Simulation summary

* tetragonal ordered Hf₀.₈₇₅Zr₀.₁₂₅C [P4/mmm, no. 123]: DFT (LDA) (remark: doubtful: it includes the strain energy of another functional's geometry) formation energy from the elements -1.06 eV/atom
* rhombohedral YSc₂AlN₄ (112̄0) [R3m, no. 160], 6.3 Å thin film: DFT (LDA) ionization potential 3.73 eV
* monoclinic Zn₁₅P₂S₁₃ [Cm, no. 8], intermediate pair: DFT-PBE theoretical widest gap in the density of states around EF 1.832 eV, theoretical gap between the highest occupied and lowest unoccupied levels 0.000 eV
* orthorhombic ZrGe (100) [Pnma, no. 62], 7.0 Å thin film: DFT (LDA) electronic DOS in a window of about ±0.2 eV centered on the Fermi energy 0.532 states/eV per atom